a-In-Zn-O (cation ratio In:Zn = 5:1), O atom (neighbours In at 2.06 Å (which has 4 O), In at 2.13 Å (6 O), In at 2.13 Å (6 O), In at 2.46 Å (6 O)), defect-free quenched configuration #5 by LAK ΔSCF on r²SCAN geometries (remark: not checked against measurements; a learned potential made the glass) -> O 1s core-level binding energy shift relative to the O average in the defect-free film 0.05 eV
the reaction N2H4* → NH2NH* + H* on Mo(321) precovered with 1.8 acac per nm², 1.67 nm² cell, acac: acetylacetonate by harmonic transition-state theory on r²SCAN+rVV10//rev-vdW-DF2 (remark: the same calculation in rev-vdW-DF2 missed its lab check on clean surfaces' barriers; the layer has a lower arrangement that the search missed; any barrier to entering the layer is left out) -> log10 of the reactive sticking probability at 300 °C, assuming no blocking by the layer 0.0
clean α-Al₂O₃(11̄02) surface, ordered monolayer of the carboxylic acid C13H26O2 (R-COOH → RCOO* + H*, R = dodecyl, H* on a surface anion), molecules packed at 2.74 per nm², 2 to a cell by rev-vdW-DF2 (remark: this kind of calculation missed its lab check; such changes were mostly too negative) -> work function shift relative to the uncoated surface, from the vacuum potential step in the absence of band bending -1.04 eV
HF-mediated Zr–O bond scission in the ZrO₂ model cluster Zr(OH)₃-OZr(OH)₃ in water, no additional explicit waters, 1 M etchant, path with the incoming group binding the metal first by ωB97M-V/SMD//B3LYP-D4 (remark: this method missed its lab check; the change with temperature is unreliable; the metal has fewer neighbors than in many solids, so may react far more easily than its film; the metal may hold too few waters; ωB97M-V's barriers on metals are below measured ones; forms with a further bridge, which can be much lower, were left out) -> Gibbs free energy of activation ΔG‡ at 80 °C for the greatest climb from the reactants or any previously reached minimum 65.4 kJ/mol, log10 of the Eyring rate constant per bond (s⁻¹) at 80 °C and 1 M etchant 3.2